CoTa2Se6 in C2/m | PBEsol+DMFT | calculated band gap 0.00 eV
MgCd2ZnTe4 in C2, Bi-on-Te substitution (site 1 of 5), 1 in 16 | PBEsol (remark: doubtful: it relaxed to a cell whose proportions differ from the given one's by over 8%) | substitution energy 2.06 eV
Ni5AlSe2 in I4/mmm, sheet, 3 layers | HSE06+D3(BJ) | work function 5.01 eV
La2AuCu in Pmn21, (100) surface, 9.3 Å film | LDA | work function 3.37 eV